Calculated properties

Task: estimate the HISS result for interstitial O near the interface of amorphous SiO2 on amorphous InGaZnO4 (model 2) (6.3 Å into the amorphous InGaZnO4 from interface 2, bonded to 1 Ga + 1 In + 1 Zn at charge +2, bonded to 1 Ga + 1 In + 1 Zn at charge -2) (remark: one site in one model; the defect moves or rebonds away from this site; the same calculation in HSE06 missed its lab check).
Answer: +1/0 CTL referenced to the VBM of amorphous InGaZnO₄ 1.57 eV

Q: What does TASK give for N on O's site near the interface of amorphous Al2O3 on amorphous InGaZnO4 (0.6 Å into the amorphous InGaZnO4 from interface 2, at a site bonded to 1 Al + 1 Ga + 1 In) (remark: one site in one model; the glass itself may hold the carrier; includes a wider rearrangement of the stack; not converged with the cell's size; an unsure charge correction; its depth differs with its charge; the same calculation in HSE06 missed its lab check)?
A: The +5/+1 CTL referenced to the VBM of amorphous InGaZnO₄ is 0.80 eV.